Crystal & Symmetry & Case & Method & Remark & Result \\
\hline
Ta & Im-3m & in tension along [100], other stresses relaxed & r2SCAN & - & small-strain Young's modulus 139 GPa \\
the reaction SiClOCH(CH2N(CH3)2)(CH3)* → dmap* + SiCl* on Ni/Si-terminated NiSi(111) & - & dmap: 1-dimethylamino-2-propoxide & rev-vdW-DF2 & the saddle has no imaginary mode on a rigid slab; the barrier may be too low, as DFT didn't follow the whole path & O–Si distance in the transition state, breaking bond 2.11 Å; net charge on the adsorbate at the saddle point (Bader partitioning) -0.71 e; zero-point energy correction to the forward activation energy -0.03 eV \\
a (110) superlattice of perovskite SrTiO3 and LaAlO3 & - & 2 and 2 cation planes in turn, stress-free, space group P2/m & r2SCAN+rVV10 & not checked against measurements & effective coordination number (ECoN) of La 11.2; largest lanthanum shift from the ideal position 0.06 Å; avg. bond distance for Ti 1.940 Å; min. Ti bond length 1.930 Å; effective coordination number (ECoN) of Ti 6; largest titanium shift from the ideal position 0.03 Å \\
HfI$_4$ adsorbed on the clean Ir(111) surface & - & coverage 0.98 per nm², reacted: split into HfI3 (on Ir) and I (on Ir), 1 Hf-I bond opened & rev-vdW-DF2 & the same calculation in r2SCAN+rVV10 missed its lab check; other products may be lower & ΔE$_{ads}$, reactive, from the gas phase (exothermic < 0) -3.98 eV \\
amorphous Al$_2$O$_3$ with 7.2 OH groups/nm² & - & C atom (bonded to 3 H and Si; C-Si 1.85 Å) of intact adsorbed trimethyl(pyrrolidino)silane, coverage 0.90 per nm² & PBEsol ΔSCF on r2SCAN+rVV10 geometries & its lab check passed, but had no case like this; one small patch, and a learned potential made the glass; the surface is metastable, as it has a lower form; a bond of the surface opens & E$_B$(C 1s) (adsorbate-free surface E$_{vac}$ = 0, calibrated to one experimental line) 289.39 eV \\
Sc-doped layered hexagonal AlN (33.3% of cation sites, layers held flat) & - & clamped to the wurtzite phase's (0001) plane at 0% biaxial strain, one quasi-random Al32Sc16N48 cell & PBEsol & not checked against measurements & a lattice parameter 3.268 Å; c-axis lattice parameter 4.458 Å \\
Rh on W's site in free-standing monolayer 2H-WSe2 & - & - & r2SCAN+rVV10 + spin-orbit coupling & such values missed their lab check & acceptor ionization energy (−/0) 0.93 eV; transition level ε(−/0) measured down from the CBM 0.48 eV; (0/-1) transition level referenced to vacuum -4.15 eV; transition level ε(2−/−) measured from the VBM 1.90 eV; transition level ε(2−/−) measured down from the CBM -0.49 eV; (-1/-2) transition level referenced to vacuum -3.19 eV \\
gas-phase reaction ReCp(CO)2(SMe2) → ReCp(CO)(SMe2) + CO & - & - & PBE0-D3(BJ) & not checked against measurements & DH_298 (bond dissociation enthalpy) 295.1 kJ/mol; reaction entropy change at 298 K, 1 bar 167 J/(mol K) \\
scandium trialuminide & Pm$\bar{3}$m & cleavage along the (100) plane, L12 structure, cut between atomic planes 2.04 Å apart, with Al and Sc outermost on one side and Al on the other & r2SCAN & - & rigid decohesion energy at an opening of 1.05 Å 1.771 J m-2; rigid decohesion energy at an opening of 1.4 Å 2.272 J m-2; rigid decohesion energy at an opening of 1.9 Å 2.633 J m-2; rigid decohesion energy at an opening of 2.6 Å 2.790 J m-2; rigid decohesion energy at an opening of 3.6 Å 2.873 J m-2; energy per unit area to pull the two halves far apart without relaxation 2.921 J m-2 \\
amorphous In-Ga-Zn oxide (In:Ga:Zn = 2:1:1) & - & O atom (neighbours Ga at 1.85 Å (which has 5 O), In at 2.08 Å (6 O), In at 2.13 Å (6 O)), defect-free, quenched sample 2 & LAK ΔSCF on r2SCAN geometries & not checked against measurements; a learned potential made the glass & O 1s XPS binding energy shift vs. the mean over O atoms in the defect-free film -0.77 eV \\
dissociative electron attachment to gas-phase ZnHI yielding ZnH⁻ + I & - & - & r2SCAN-D4//ωB97X-D3(BJ) & not checked against measurements & thermochemical threshold E$_{th}$(0 K) 2.66 eV \\
I + Re system (two neutral atoms in free space) & - & lowest electronic state found, head-on collision, by centre-of-mass energy & scalar-relativistic PBE0 & not checked against measurements; lacks spin-orbit coupling, which matters here & classical turning point at 1 eV 2.039 Å; classical turning point at 3 eV 1.950 Å; classical turning point at 10 eV 1.779 Å; classical turning point at 30 eV 1.559 Å; classical turning point at 100 eV 1.274 Å \\
P substituting for one Rh atom at a depth of 1.2 Å in Rh(110) & - & P relaxes off the site & rev-vdW-DF2 & - & height h of P above the top atoms of the bare surface 0.33 Å; shift of P from its lattice site 1.53 Å; d$_{min}$(P–Rh) 2.27 Å; QTAIM charge of P 0.17 e; Δr$_{max}$ (host atoms) 0.10 Å \\
Cu$_2$O(100) with 5.6 bridging OH/nm² (model of native copper oxide) & - & reaction O-H* + HfCl4 → O-HfCl3* + HCl at a full inhibitor layer of (dimethylamino)trimethylsilane (bound by SiMe3(NMe2) + H* → SiC3H9* + C2H7N; 2.8 per nm²), 1.43 nm² cell, gas at 10 Pa & transition-state theory on optB88-vdW//r2SCAN+rVV10 & not checked against measurements; from a constrained structure, not a true saddle; the products lie above the transition state; with estimated vibrations & log10 of the surface reaction rate constant relative to the adsorbed state, k in s⁻¹, T = 250 °C -0.4 \\
the gas-phase reaction Co(iPr-amd)2 + H2 → CoH(iPr-amd) + HiPr-amd & - & iPr-amd: N,N'-diisopropylacetamidinato & transition-state theory on ωB97M(2)//PBE0-D3(BJ) & not checked against measurements; the saddle lies below the separated products; oxidative addition wasn't searched & log10 of the rate per molecule in s⁻¹ at a co-reactant partial pressure of 100 Pa and 200 °C -5.2; log10 of the rate per molecule in s⁻¹ at a co-reactant partial pressure of 100 Pa and 300 °C -3.7; log10 of the rate per molecule in s⁻¹ at a co-reactant partial pressure of 100 Pa and 400 °C -2.7 \\
one excess H2O in molecular or dissociated (2 OH) form in a-InGaZnO$_4$ generated by melt quenching at 3 K/ps & - & at a site beside a void where it rests at charge 0 as two hydroxyls, with O bonded to Zn at 2.17 Å, In at 2.21 Å, Ga at 2.31 Å, and O bonded to Ga at 1.99 Å, In at 2.15 Å, Fermi level at the conduction band minimum, against water vapour & r2SCAN & a learned potential made the glass; not checked against measurements, and a related check on crystals missed; without dispersion; one site in one model & formation energy in charge state 0 -1.15 eV \\